First-principles data

DFT (PBEsol) predicts that diffusion of Cl along the Rh(111)–α-quartz SiO₂(0001) coincidence boundary, SiO₂ being O-terminated (near-coincidence 13:4 cell, rotated through 13.9°, SiO₂ layer under -1.5% and -1.5% in-plane strain) (remark: the same calculation in r2SCAN missed its lab check; an idealized interface) has an energy penalty for substitutional occupancy by Cl relative to its most stable state there of 0.28 eV.